Computed values

triclinic Cl5InLa4 (space group P-1), V_La^0 (next to 4 Cl and 2 In), 30-site supercell; HSE06; N(E) within ~0.4 eV of EF: 0.305 states/eV per atom
hexagonal Ga3La (space group P6_3/mmc), Pb_Ga, sublattice concentration 1/18; PBEsol; N(E) within ~0.4 eV of EF: 0.313 states/eV per atom
hexagonal Ga2Ni4ScTi (space group P-6m2), V_Ni^0 (next to 3 Ga, 4 Ni, 3 Sc and 1 Ti), 32-site supercell; r²SCAN; N(E) within ~0.4 eV of EF: 0.670 states/eV per atom
Ca2InBiN (space group P4/mmm), neutral N vacancy, 30-atom cell; r²SCAN; N(E) within ~0.4 eV of EF: 0.167 states/eV per atom
rhombohedral Fe3Mn3Ni (space group R3m), Mn_Ni^0, 28-site supercell; HSE06; N(E) within ~0.4 eV of EF: 0.333 states/eV per atom; spin polarization near the Fermi level: -36.75 %; total magnetic moment per cell: 86.72 Bohr magnetons; max. atomic spin moment ms: 3.834 Bohr magnetons
half-Heusler MgCuSb (space group F-43m), Ag substituting for Mg, 25% Ag; PBEsol; N(E) within ~0.4 eV of EF: 0.222 states/eV per atom
orthorhombic CoNi2Ru4 (space group Fmm2); BEEF-vdW; N(E) within ~0.4 eV of EF: 1.397 states/eV per atom; spin polarization near the Fermi level: -2.35 %; max. atomic spin moment ms: 0.854 Bohr magnetons
MgLa2Ni4Sb3 (space group P-4m2), neutral La vacancy, 30-atom cell; PBEsol; N(E) within ~0.4 eV of EF: 0.605 states/eV per atom
L12 AuCu3, Ca_Au, sublattice concentration 1/8; r2SCAN+D3(BJ)+SOC; N(E) within ~0.4 eV of EF: 0.290 states/eV per atom
tetragonal Al3Ru2 (space group I4/mmm), Nb_Ru, sublattice concentration 1/10; mBEEF; N(E) within ~0.4 eV of EF: 0.284 states/eV per atom
trigonal Al3CuY2 (space group P3m1), Ag_Cu, sublattice concentration 1/4; MS-PBEl; N(E) within ~0.4 eV of EF: 0.472 states/eV per atom
Cu2ZnSnS4 (space group P-42m), neutral Sn vacancy, 32-atom cell; PBEsol; N(E) within ~0.4 eV of EF: 0.525 states/eV per atom
monoclinic Hf2NiPdSi4 (space group Pm), Sb_Si (site 4 of 4), sublattice concentration 1/16; PBEsol; N(E) within ~0.4 eV of EF: 0.472 states/eV per atom
tetragonal GeRu4SnZn2 (space group P4/mmm), Zn_Ge^0, 32-site supercell; rev-vdW-DF2; N(E) within ~0.4 eV of EF: 0.974 states/eV per atom
trigonal CuO6SrTe (space group P312); MVS; N(E) within ~0.4 eV of EF: 0.344 states/eV per atom; spin polarization near the Fermi level: 62.16 %; max. atomic spin moment ms: 0.408 Bohr magnetons
orthorhombic Ca2Pt3Si4Ta (space group C222); vdW-DF2; N(E) within ~0.4 eV of EF: 0.456 states/eV per atom
tetragonal NiSiY (space group I4_1md), Cu_Ni, sublattice concentration 1/10; PBEsol; N(E) within ~0.4 eV of EF: 0.707 states/eV per atom
Co3Cu4 (space group R-3m); optB88-vdW; N(E) within ~0.4 eV of EF: 0.923 states/eV per atom; spin polarization near the Fermi level: -59.79 %; max. atomic spin moment ms: 1.526 Bohr magnetons
tetragonal CoFeNiPd (space group P4mm), V_Pd^0, 32-site supercell; PBEsol; N(E) within ~0.4 eV of EF: 1.111 states/eV per atom; spin polarization near the Fermi level: -69.85 %; total magnetic moment per cell: 44.75 Bohr magnetons; max. atomic spin moment ms: 2.805 Bohr magnetons
tetragonal O4WZr (space group I4_1/amd), Ta_Zr, sublattice concentration 1/4; r²SCAN; N(E) within ~0.4 eV of EF: 0.788 states/eV per atom
trigonal Hf3NbS8 (space group P-3m1), P_S (site 3 of 4), sublattice concentration 1/24; optB88-vdW; N(E) within ~0.4 eV of EF: 0.325 states/eV per atom
tetragonal GaHf4In (space group P4/mcc); OFR2; N(E) within ~0.4 eV of EF: 1.034 states/eV per atom
monoclinic CoFeNi3Pt3 (space group C2/m); PBEsol; N(E) within ~0.4 eV of EF: 1.167 states/eV per atom; spin polarization near the Fermi level: -55.20 %; G_Hill: 112.3 GPa; isotropic Young's modulus in the Voigt–Reuss–Hill (VRH) scheme: 291.7 GPa; largest normal-mode wavenumber at the simulation cell's Brillouin-zone center: 266.8 cm-1; max. atomic spin moment ms: 3.021 Bohr magnetons
tetragonal NNi6Zn2 (space group P4/mmm); vdW-DF3-opt1; N(E) within ~0.4 eV of EF: 0.764 states/eV per atom
hexagonal B2Np (space group P6/mmm), V_Np^0, 24-site supercell; LDA; N(E) within ~0.4 eV of EF: 1.106 states/eV per atom; spin polarization near the Fermi level: -2.51 %; total magnetic moment per cell: 1.069 Bohr magnetons; max. atomic spin moment ms: 1.132 Bohr magnetons
triclinic As2Ga3In4Sb5 (space group P1), V_In^0 (site 2 of 4), 28-site supercell; r2SCAN-L; N(E) within ~0.4 eV of EF: 0.450 states/eV per atom
cubic Ag3Pt (space group Pm-3m); r2SCAN+rVV10; N(E) within ~0.4 eV of EF: 0.295 states/eV per atom
Ti6Ir7Al16 (space group Fm-3m), Zn substituting for Al (13-fold site), 1 in 16; PBEsol (remark: doubtful); N(E) within ~0.4 eV of EF: 0.600 states/eV per atom
Mg3Ga (space group R-3m), neutral Ga vacancy (site 2 of 2), 32-atom cell; r2SCAN+SOC; N(E) within ~0.4 eV of EF: 0.350 states/eV per atom
B2 VRu (space group Pm-3m), Mn substituting for V, 12.5% Mn; TM (remark: doubtful: the cells may be in different spin or electronic states, so their differences needn't come from the stated change); N(E) within ~0.4 eV of EF: 1.153 states/eV per atom
orthorhombic AlGa5Hf2 (space group Cmmm); LDA; N(E) within ~0.4 eV of EF: 0.307 states/eV per atom
tetragonal AgBa2Ga4Ge3 (space group P-4m2), V_Ga^0 (site 1 of 3), 30-site supercell; PBEsol; N(E) within ~0.4 eV of EF: 0.344 states/eV per atom